r²SCAN on HSE06 geometries gives S on O's site next to Zr on Hf's site in monoclinic HfO2 in P21/c (charge -1, spin 1/2, on the O site with 3 Hf at a mean 2.08 Å, about C1 symmetry, nucleus: Hf with 6 O at 2.04 to 2.34 Å and 1 S at 2.37 Å, 4.47 Å from the atom with the most spin) (remark: hardly checked against measurements for such a metal; the isotropic part lacks core polarization) a ¹⁷⁷Hf Fermi contact hyperfine interaction of 7.68 MHz and a dipolar ¹⁷⁷Hf hyperfine coupling constant T (A∥ = a_iso + 2T) of 0.41 MHz.